Computed values

CCSD(T)//ωB97X-D3(BJ) gives the La⁻ + F channel of DEA to gaseous LaF (remark: not checked against measurements; an atom's spin-orbit lowering may be too small) a thermochemical threshold energy at 0 K of 6.22 eV.
harmonic transition-state theory on RPBE//rev-vdW-DF2 predicts that the reaction Al(N(CH3)3)* → Al* + N(CH3)3* on Al-terminated θ-CuAl2(001) has a log10 of the forward rate constant in s⁻¹ (200 °C) of 8.9, a log10 of the forward rate constant in s⁻¹ (300 °C) of 9.7, a log10 of the forward rate constant in s⁻¹ (400 °C) of 10.2 and a log10 of the backward rate constant in s⁻¹ (300 °C, per site at unit coverages) of 10.9.
B2GP-PLYP-D3(BJ)//ωB97X-D3(BJ) predicts that the process e⁻ + Y(SiH3)3 → Y(SiH3)2 + SiH3⁻ (dissociative attachment, gas phase) (remark: not checked against measurements) has a thermochemical threshold energy at 0 K of 1.11 eV.
HSE06 on r²SCAN+rVV10 geometries gives wurtzite-structure ZnO with 8.33% of its cation sites occupied by Mg (σ = 0, Zn44Mg4O48 SQS (one configuration), homogeneous P reversal, wurtzite → h-BN-like → inverted wurtzite) (remark: not checked against measurements) a switching barrier of 116.0 meV per formula unit.
r²SCAN+rVV10 gives a free-standing (001) film of 6 cation layers cut from polar orthorhombic (Pca21) Hf0.5Zr0.5O2 (polar axis c, Hf and Zr in alternate planes, with 2 HF taken up on each face per 26 Å² cell, faces named by its polarization as cut) (remark: not checked against measurements; the film left that phase as it relaxed, and what it became depends on the search) a change from the bulk in the spacing between cation layers 1 and 2 (counted from the polarization's positive face) of 10.5 %, a change from the bulk in the spacing between cation layers 2 and 3 (counted from the polarization's positive face) of -7.9 %, a change from the bulk in the spacing between cation layers 3 and 4 (counted from the polarization's positive face) of 11.3 %, a change from the bulk in the spacing between cation layers 4 and 5 (counted from the polarization's positive face) of -7.8 % and a change from the bulk in the spacing between cation layers 5 and 6 (counted from the polarization's positive face) of 10.5 %.
PBE0-D3(BJ)//ωB97X-D3(BJ) predicts that the gas-phase ion-pair formation e⁻ + HfCl2(NMe2)2 → HfCl(NMe2)2⁺ + Cl⁻ + e⁻ (remark: not checked against measurements) has a thermochemical threshold energy at 0 K of 7.86 eV.
transition-state theory on optB88-vdW//r²SCAN+rVV10 predicts that the reaction O-H* + RuCp2 → O-Ru(C5H5)* + CpH (RuCp2 = bis(cyclopentadienyl)ruthenium) on amorphous HfO2 with 6.7 OH per nm² (1.19 nm² cell, gas at 10 Pa) (remark: not checked against measurements; one patch of a glass that a learned potential made) has a Arrhenius activation energy of desorption of the gaseous product (250 °C) of 1.18 eV and a log10 of the rate constant of desorption of the gaseous product in s⁻¹ (250 °C) of 6.7.
PBEsol gives monoclinic P21/c HfO2 with 6.25% cation-site Gd doping and 1.56% of O sites vacant for charge compensation (in-plane cell vectors of the polar phase's (001) plane scaled by -2% biaxial strain, own orientation of lowest energy, one special quasi-random Hf30Gd2O63 cell) (remark: not checked against measurements; 4f levels left out) a theoretical band gap (counting any defect levels) of 3.80 eV.
r²SCAN+rVV10//rev-vdW-DF2 predicts that the surface reaction HCO_ads → CH_ads + O_ads on Rh(111) with 4.0 × 10¹⁴ cm⁻² of preadsorbed C (slab cell with a surface area of 1.01 nm²) (remark: not checked against measurements; the slab's lower magnetic state isn't used) has a reaction energy (each species adsorbed separately) of -0.07 eV.
HISS gives Cl on O's site in amorphous In-Ga-Zn oxide (In:Ga:Zn = 1:3:2) (at an O site originally bonded to Ga at 1.82 Å, Ga at 1.88 Å, Zn at 1.94 Å, Fermi level at the conduction band minimum, against ½Cl2 and ½O2) (remark: a learned potential made the glass; not checked against measurements; one site in one model; the ion has left its site, so it's more like an interstitial near a neutral vacancy) a formation energy (charge -1) of 2.92 eV.
rev-vdW-DF2 predicts that an interstitial H atom beneath the NiSi2(111) surface with Si termination (H coverage 9.8 atoms/nm² (5 per cell), most weakly bound atom at its most stable subsurface site within 2.58 Å of the surface, the rest staying adsorbed) has a largest displacement of a host atom (in the cell, from all its H atoms together) of 0.58 Å and a strain energy of the host lattice (in the cell, from all its H atoms together) of 1.05 eV.
PBEsol gives Pd3S4Y (Pm-3n) (r2SCAN lattice parameters and atomic positions) a product ρλ of resistivity and mean free path (constant mean free path) of 25.9 ×10⁻¹⁶ Ω m².
ωB97M-V/SMD//B3LYP-D4 with no outer waters gives the solution-phase equilibrium C2H5NO2 + [Zr(OH)2(H2O)6]²⁺ ⇌ [Zr(C2H5NO2)(OH)2(H2O)4]²⁺ + 2 H2O (solvent: water) (ligand, in any protonation state: glycinate) (remark: not checked against measurements, and ωB97M-V/SMD's mean absolute error on binding constants is 8.1 log units) a log10 of the equilibrium constant at 25 °C of 6.9 and a standard Gibbs energy of reaction at 25 °C of -39.2 kJ/mol.
HSE06 predicts that substitutional Mo on the Al site in ordered Ga0.25Al0.75P (P-43m) (ordered compound, μi set to the pure elements) (remark: a hybrid suits this metal reservoir poorly; not checked against measurements) has a formation energy with Fermi level in mid gap of 2.92 eV, a most stable charge with Fermi level in mid gap of 1 e, a formation energy with Fermi level at valence band top (charge +1) of 1.77 eV, a formation energy with Fermi level at valence band top (charge 0) of 3.04 eV and a formation energy with Fermi level at valence band top (charge -1) of 5.06 eV.
r²SCAN+rVV10 predicts that pseudomorphic Rh on Au(100) (remark: this method missed its lab check on wetting) has an energy per atom to add monolayer 1 from the unstrained bulk metal (negative if it wets) of 1.20 eV, an energy per atom to add monolayer 2 from the unstrained bulk metal of -0.13 eV, an energy per atom to add monolayer 3 from the unstrained bulk metal of 0.28 eV, a change in surface energy from the first monolayer, against the bulk metal of 2.29 J/m², a binding energy per atom of the first monolayer against free atoms (positive if bound) of 4.58 eV and an energy per atom to bury the first monolayer under the substrate's top layer of -0.68 eV.
PBEsol ΔSCF on r²SCAN+rVV10 geometries gives a Hf atom (in C12H15HfS; bonded to 10 C and S, and to O of the surface) of the adsorbed product of the step O-Hf(MeCp)2(OMe)* + H2S → O-Hf(MeCp)2(SH)* + MeOH (earlier: Hf(MeCp)2Me(OMe) binds at O-H and loses Me as CH4) on OH-terminated α-cristobalite SiO2(101) bearing 4.9 single Si–OH groups per square nanometer (surface concentration Γ = 0.61 nm⁻²) (remark: its lab check passed, but had no case like this; its calibration, in a metal, may not carry over; the product may have lower forms; less sure for a transition metal in a compound) a core-level Hf 4f7/2 binding energy (from the vacuum level of the adsorbate-free surface, calibrated to one measured line) of 21.44 eV.
HSE06 ΔSCF on r²SCAN geometries gives a Ga atom (with a share of the trapped electrons; neighbours O at 1.88, 1.98 and 2.01 Å; nearest metal In at 2.75 Å; 2.5 Å from the defect) at interstitial H (charge -1; as a hydroxyl; nearest metals Ga at 2.5 Å, Ga at 2.7 Å, In at 2.8 Å, In at 3.0 Å and Ga at 3.2 Å) in amorphous 2:3:1 indium-gallium-zinc oxide (remark: not checked against measurements; a learned potential made the glass; it may ionize in a larger cell; metals trap two of the electrons, and in HSE06 such forms are almost never as stable as charge +1; without the cell's charged background, about 0.2 eV higher per unit of positive charge) a core-level Ga 2p binding-energy shift (relative to its element's mean in the defect-free film) of -0.74 eV.
r²SCAN+rVV10//rev-vdW-DF2 gives *NH3 + *F → *NH2 + *HF on Mo(110) (remark: the same calculation in rev-vdW-DF2 missed its lab check) an activation barrier from the separately adsorbed reactants of 1.06 eV.
HSE06 (partly with r²SCAN force constants) + T-matrix and Boltzmann transport gives substitutional Cl on the O site in MgO (charge state +1, free-carrier scattering neglected) (remark: the same calculation in r2SCAN missed its lab check on dopants that give free carriers; the defect's scattering is probably a little low) a lattice thermal conductivity at 300 K (1e17 defects/cm³) of 54.8 W/(m K), a lattice thermal conductivity at 300 K (1e18 defects/cm³) of 54.7 W/(m K), a lattice thermal conductivity at 300 K (1e19 defects/cm³) of 53.2 W/(m K), a lattice thermal conductivity at 300 K (1e20 defects/cm³) of 44.3 W/(m K) and a lattice thermal conductivity at 300 K (1e21 defects/cm³) of 26.4 W/(m K).
HSE06 gives a vacant O site near the interface of orthorhombic-phase Hf0.5Zr0.5O2(100) on amorphous SiO2 (0.3 Å into the orthorhombic Hf0.5Zr0.5O2 from interface 2, at a site bonded to 1 Hf + 1 Si + 1 Zr) (remark: one site in one model; the defect moves or rebonds away from this site) a net spin moment (charge state +1) of 1 μB, a shortest distance across the vacancy, Si-Hf (charge state +1) of 3.37 Å and a largest Hirshfeld spin of one atom, on Zr (charge state +1) of 0.34 μB.
r2SCAN predicts that CPV3 (Cmcm) (r²SCAN geometry, a < c < b setting) has a ballistic conductance per area (across the (001) plane) of 0.758 ×10¹⁵ S/m², a ballistic conductance per area (across the (100) plane) of 0.677 ×10¹⁵ S/m², a ballistic conductance per area (across the (010) plane) of 0.453 ×10¹⁵ S/m², a ballistic conductance per area (across the (110) plane) of 0.657 ×10¹⁵ S/m², a ballistic conductance per area (across the (101) plane) of 0.714 ×10¹⁵ S/m² and a ballistic conductance per area (across the (011) plane) of 0.674 ×10¹⁵ S/m².
LAK on r²SCAN geometries gives an O atom (bonded to 1 In, 2 Ga and 1 Zn; 3.93 Å from the defect) at an O vacancy holding two H (charge +2; as one H on metal and a hydroxyl; the missing O was bonded to 2 In and 1 Zn; nearest metals In at 2.1 Å, In at 2.1 Å, Zn at 2.6 Å, Zn at 3.6 Å and Zn at 3.6 Å) in a-InGaZnO4 at a low density of 5.53 g/cm³ (remark: such values missed their lab check; a learned potential made the glass) a quadrupole coupling C_Q of ¹⁷O of 3.70 MHz.
r2SCAN predicts that C interstitial near SiO2 on polar-face 4H-SiC (4H-SiC(0001) Si-face/SiO2 interface 1, site 4.2 Å on the 4H-SiC side, 1 C and 2 Si bonds at charge +2 vs. 1 C and 3 Si bonds at charge -2) (remark: one site in one model; a lower state of another sort isn't counted; its depth differs with its charge; the same calculation in HSE06 missed its lab check) has an effective correlation energy U (charge 0) of 1.09 eV and an effective correlation energy U (charge -1) of 0.55 eV.
B2GP-PLYP-D3(BJ)//ωB97X-D3(BJ) predicts that Br⁻ production by DEA to gas-phase BH2Br with BH2 as the neutral fragment (remark: not checked against measurements) has a thermochemical threshold energy at 0 K of 1.23 eV.